* rhombohedral Sb (R-3m), [0001]–[1-100] shear strain: +4.5%: LDA lowest optical phonon at the zone centre (negative if imaginary) 77.07 cm⁻¹
* CsCl-type FeRh, ε_biax = -3% in the (001) plane: PBEsol lowest optical phonon at the zone centre (negative if imaginary) 205.2 cm⁻¹